Calculated properties

AgZn2AlSe4 [I-42m], (100) face, 5.8 Å slab by PBEsol => ionization energy 5.65 eV
Sr2CdPAs [Cmc2_1], (110) face, 12.6 Å slab by LDA => ionization energy 3.10 eV